First-principles data

At the r²SCAN+rVV10 level, Hf(NO3)4 adsorbed on a full inhibitor layer of acetic acid (bound by AcOH + OH* → C2H3O2* + H2O; 3.4 per nm²), less one molecule per cell, on amorphous SiO2 with 4.1 OH per nm² (1.45 nm² cell) (remark: not checked against measurements; one patch of a glass that a learned potential made; the slab has a lower form) shows a molecular adsorption energy, E(surface + molecule) − E(surface) − E(molecule) of -1.49 eV.